## NTi in Fm-3m, ordered alloy with Zr substituting for 1 of 8 Ti atoms, neutral Ti7ZrN8 cell of symmetry Fm-3m, in tension along [100], other stresses relaxed
RPBE results
true axial stress σt under 1% tensile strain: 4.46 GPa
true axial stress σt under 2.5% tensile strain: 10.2 GPa
true axial stress σt under 5% tensile strain: 17.9 GPa
true axial stress σt under 7.5% tensile strain: 23.3 GPa
true axial stress σt under 10% tensile strain: 26.3 GPa
true axial stress σt under 12.5% tensile strain: 27.2 GPa

## amorphous indium gallium zinc oxide with an atomic ratio of In:Ga:Zn = 3:1:1, Zn atom (with a share of the trapped electrons; neighbours O at 1.89, 1.98 and 2.27 Å; nearest metal Ga at 2.33 Å; 1.76 Å from the defect) at an O vacancy with one H 3.9 Å away (charge -1; as H on metal; the missing O was bonded to 2 In and 1 Zn; the metals nearest to the vacant site are Ga at 1.1 Å, Zn at 1.8 Å, Zn at 2.0 Å, In at 3.3 Å and Zn at 3.4 Å)
LAK on r²SCAN geometries results
remark: such values missed their lab check; a learned potential made the glass; it may ionize in a larger cell; metals trap two of the electrons, and in HSE06 such forms are almost never as stable as charge +1
⁶⁷Zn quadrupole coupling C_Q (eQV_zz/h): 36.0 MHz
ηQ: 0.77